DFT results

Calculations on the (010) surface of CsSmZnTe3 (Cmcm) (ending in Cs over 2 Te) with r2SCAN+rVV10 (remark: 4f levels left out) yield an isotropic surface stress f (tensile positive) of -0.1 N/m. With HSE06, we obtain for a pair made of a Ca substitutional on Hf and a La substitutional on Hf in monoclinic hafnium oxide (remark: the host may rearrange around Ca_Hf–La_Hf(0); shallow levels aren't counted) a highest stable charge state of 0 e. With HSE06, we obtain for Ti2Pt2GaSb(101) (I-42d, No. 122) (terminated by TiSb over Pt and TiGa, from the bulk band edges) an electron affinity (EA) of 3.3 eV. Calculations on Sc3ZrAl8(01-12) (R3m, No. 160) (terminated by 2 Sc over 2 Al) with r2SCAN yield an E_vac − EF of 3.6 eV.